Calculated properties

r2SCAN+rVV10 predicts that a surface Ni atom (bonded to 6 Al and 4 Ni, and to Cl of the adsorbate; 0.1 Å below the adsorbate-free surface's top heavy atom) beside reacted GaCl3 (split into Cl2Ga (on Al and Ni) and Cl (on Al and Ni)) on clean NiAl(110) (surface coverage 1.08 nm⁻²) (remark: other products may be lower) has a min. Ni-Al bond distance of 2.37 angstrom, a longest Ni–Al bond of 2.61 angstrom, a d_min(Ni–Ni) of 2.79 angstrom, a max. Ni-Ni bond distance of 3.00 angstrom and a Ni(surface)-Cl(adsorbate) bond distance of 2.45 angstrom.